Calculated properties

formula; case; method; remark; result
180° domain wall on the (31-40) plane in wurtzite InN; IDB* with kinks 3.5 u.c. apart, migration step = shift of the existing kinks, +4% biaxial strain ⊥ c; r²SCAN+rVV10; "not checked against measurements; one structure has almost no gap; small changes of the gap are unreliable"; "calculated band gap (of a single domain, on the supercell's k-mesh) 0.11 eV; calculated band gap (with the walls, on the supercell's k-mesh) 0.04 eV; VBM shift relative to a single domain 0.05 eV; conduction band offset relative to a single domain -0.03 eV"
zinc blende AlN with Hf on 12.5% of the cation sites and compensating vacancies on 4.17% of the cation sites; stress-free, one quasi-random Al40Hf6N48 cell; LDA; the same calculation in HSE06 missed its lab check; calculated band gap (counting any defect levels) 1.71 eV
perovskite SrTiO3 with 1 Ba for Sr in 4 formula units; (001) film at 0% biaxial strain, space group Pm; DD-PBE0 on r²SCAN+rVV10 geometries; "not checked against measurements; for one orientation of the dopants"; calculated band gap 3.45 eV
5-layer stack of BN in Ab Ca Bc Cb Ba stacking; site order: bottom to top, uppercase = anion; HSE06 on r²SCAN+rVV10 geometries; not checked against measurements; calculated band gap 5.56 eV
bilayer of MoSSe (S-Mo-Se from the bottom) on MoSSe (Se-Mo-S from the bottom) in AbA CbC stacking; site order: bottom to top, uppercase = anion; rev-vdW-DF2; not checked against measurements; calculated band gap 0.93 eV
polar orthorhombic (Pca21) ZrO2 with In on 6.25% of the cation sites and Ta on 6.25% of the cation sites; stress-free, one quasi-random Zr28In2Ta2O64 cell, uniform polarization reversal with the polar and spacer layers swapping roles; HSE06 on r²SCAN+rVV10 geometries; another path to the same state is lower; calculated band gap (at the transition state) 5.79 eV
NaCl-type MgO with 8 Ca substituted for Mg per 16 formula units; single SQS, zero stress, space group P1; HSE06 on r²SCAN+rVV10 geometries; not checked against measurements; calculated band gap 5.77 eV
Hf-substituted GaN in the zinc blende structure, 6.25% of cation sites, charge-balanced by empty cation sites (2.08% of cation sites); fully relaxed, single Ga44Hf3N48 SQS; GGA-PBEsol; the same calculation in HSE06 missed its lab check; calculated band gap (counting any defect levels) 0.99 eV
Hf0.5Zr0.5O2 in the polar orthorhombic phase (space group Pca2_1, No. 29) with uncompensated V_O on 1.56% of O sites; (001) layer biaxially strained by -2%, one Hf16Zr16O63 quasirandom cell, no configurational averaging; HSE06 on r²SCAN+rVV10 geometries; not checked against measurements; calculated band gap (counting any defect levels) 2.49 eV
polar o-Hf0.5Zr0.5O2 co-doped with cation-site Ta (6.25%) and anion-site N (3.12%); cell relaxed to zero stress, single Hf15Zr15Ta2O62N2 SQS, all units switched together via the tetragonal structure; HSE06 on r²SCAN+rVV10 geometries; -; calculated band gap (at the transition state) 5.19 eV
rutile TiO2 with 6 Zr for Ti in 8 formula units; one quasi-random cell, stress-free, space group Cm; DD-PBE0 on r²SCAN+rVV10 geometries; not checked against measurements; calculated band gap 4.41 eV
tetragonal (P42/nmc) ZrO2 with Ce on 37.5% of the cation sites; stress-free, one quasi-random Zr20Ce12O64 cell; HSE06 on r²SCAN+rVV10 geometries; not checked against measurements; calculated band gap (counting any defect levels) 3.86 eV
P42/nmc HfO2 containing 6.25 cation% Al, compensating O vacancies on 1.56% and further uncompensated O vacancies on 1.56% of the O sites; fully relaxed, single Hf30Al2O62 SQS; HSE06; "not checked against measurements; the tetragonal cell is distorted, and is tetragonal only on average"; calculated band gap (counting any defect levels) 2.62 eV
wurtzite-structure AlN with 16.7% of its cation sites occupied by Sc; (0001) layer biaxially strained by -3%, one Al40Sc8N48 quasirandom cell, no configurational averaging; HSE06 on r²SCAN+rVV10 geometries; this method missed its lab check; calculated band gap (counting any defect levels) 5.39 eV
SrTiO3 (perovskite, 8 f.u. cell, 7 Ba in place of Sr); R3m, one SQS, σij = 0; DD-PBE0 on r²SCAN+rVV10 geometries; not checked against measurements; calculated band gap 3.80 eV
Y-substituted Al0.83Sc0.17N in the layered hexagonal phase, kept flat, with Y at 4.17% cation-site occupancy; fully relaxed, single Al38Sc8Y2N48 SQS; HSE06 on r²SCAN+rVV10 geometries; this method missed its lab check; calculated band gap (counting any defect levels) 3.36 eV
polar orthorhombic (Pca21) HfO2 with Al on 12.5% of the cation sites and compensating vacancies on 3.12% of the O sites; (111) layer biaxially strained by -2%, one Hf28Al4O62 quasirandom cell, no configurational averaging; GGA-PBEsol; "not checked against measurements; a more distorted form of the stress-free polar phase is lower"; calculated band gap (counting any defect levels) 3.70 eV
Sb-substituted GaN in the layered hexagonal phase, kept flat, with Sb at 4.17% cation-site occupancy; fully relaxed, single Ga46Sb2N48 SQS; HSE06 on r²SCAN+rVV10 geometries; this method missed its lab check; calculated band gap (counting any defect levels) 1.22 eV
Ti-substituted Pca2₁ ZrO2, 6.25% of cation sites; Zr30Ti2O64 SQS (one configuration), (001) film strained biaxially by +1%, collective polarization reversal with role reversal of polar and spacer layers; HSE06 on r²SCAN+rVV10 geometries; -; calculated band gap (at the transition state) 4.89 eV
Nd-substituted AlN in the layered hexagonal phase, kept flat, with Nd at 16.7% cation-site occupancy; fully relaxed, single Al40Nd8N48 SQS; GGA-PBEsol; "the same calculation in HSE06 missed its lab check; 4f levels left out"; calculated band gap (counting any defect levels) 1.96 eV
the 180° domain wall on (010) in polar orthorhombic (Pca21) Hf0.5Zr0.5O2; with the tetragonal pattern kept and the polar layers in register, cations ordered in planes that alternate along c, at +2% biaxial strain across the polar axis; HSE06 on r²SCAN+rVV10 geometries; not checked against measurements; "calculated band gap (of a single domain, on the supercell's k-mesh) 5.59 eV; calculated band gap (with the walls, on the supercell's k-mesh) 5.57 eV; VBM shift relative to a single domain 0.04 eV; conduction band offset relative to a single domain 0.02 eV"
rutile-phase TiO2; (110) film strained 25% of the way to the lattice of WO2, space group Imma; DD-PBE0 on r²SCAN+rVV10 geometries; not checked against measurements; calculated band gap 3.09 eV
stack of α-In2Se3-type In2S3 (fourfold side down), α-In2Se3-type In2S3 (fourfold side up) and α-In2Se3-type In2S3 (fourfold side down) (bottom to top) in AbBcA BcAaB AbBcA stacking; site order: bottom to top, uppercase = anion; HSE06 on r²SCAN+rVV10 geometries; not checked against measurements; calculated band gap 1.76 eV
P42/nmc-phase ZrO2 whose cation sites are 3.12% Ba and whose O sites are 1.56% vacant, the vacancies compensating the dopant; film constrained in plane to the (111) net of the polar phase, biaxially strained by +3%, own lowest-energy orientation, alloy modeled by one Zr31BaO63 SQS; HSE06 on r²SCAN+rVV10 geometries; "not checked against measurements; the tetragonal cell is distorted, and is tetragonal only on average"; calculated band gap (counting any defect levels) 5.24 eV
Ba-doped rutile TiO2 with 1 Ba replacing Ti and 2 interstitial H per 8 formula units; most stable configuration found, cell and ions fully relaxed, Cm symmetry; DD-PBE0 on r²SCAN+rVV10 geometries; "not checked against measurements; the rutile cell is partly reconstructed"; calculated band gap 4.26 eV
monoclinic (P21/c) ZrO2 with Er on 6.25% of the cation sites and compensating vacancies on 1.56% of the O sites; clamped to the polar phase's (001) plane at -2% biaxial strain, in its own lowest orientation, one quasi-random Zr30Er2O63 cell; r²SCAN; "not checked against measurements; 4f levels left out"; calculated band gap (counting any defect levels) 4.09 eV
polar orthorhombic (Pca21) HfO2 with Sc on 3.12% of the cation sites and Ta on 3.12% of the cation sites; stress-free, one quasi-random Hf30ScTaO64 cell; HSE06 on r²SCAN+rVV10 geometries; not checked against measurements; calculated band gap (counting any defect levels) 5.36 eV
antipolar o-Hf0.5Zr0.5O2 (Pbca) with 6.25% Ga cation substitution compensated by 1.56% vacancies on the O sublattice; film constrained in plane to the (001) net of the polar phase, biaxially strained by -1%, own lowest-energy orientation, alloy modeled by one Hf15Zr15Ga2O63 SQS; GGA-PBEsol; not checked against measurements; calculated band gap (counting any defect levels) 3.64 eV
vdW heterobilayer (top layer PtS2, bottom layer HfS2, 0° twist, AbC BcA stacking); stacking written from the bottom layer up, anion sites capitalized, lattice mismatch fully accommodated by strain; r²SCAN+rVV10; not checked against measurements; calculated band gap 1.32 eV
polar orthorhombic (Pca21) HfO2 with Fe on 12.5% of the cation sites and compensating vacancies on 3.12% of the O sites; stress-free, one quasi-random Hf28Fe4O62 cell, uniform polarization reversal with oxygen crossing the cation planes, through Pbcm; HSE06 on r²SCAN+rVV10 geometries; includes an atom's hop to another site; calculated band gap (at the transition state) 3.60 eV
tetragonal HfO2 in P42/nmc with La at 6.25% and Si at 3.12% of the cation sites and O vacancies at 1.56% of the O sites for charge neutrality; fully relaxed, single Hf29La2SiO63 SQS; GGA-PBEsol; "not checked against measurements; the tetragonal cell is distorted, and is tetragonal only on average"; calculated band gap (counting any defect levels) 4.32 eV
P42/nmc HfO2 containing 3.12 cation% Si and non-compensating O vacancies on 3.12% of the O sublattice; fully relaxed, single Hf31SiO62 SQS; r²SCAN; "not checked against measurements; the tetragonal cell is distorted, and is tetragonal only on average; the atoms moved further after the cell was relaxed, which leaves some stress"; calculated band gap (counting any defect levels) 1.83 eV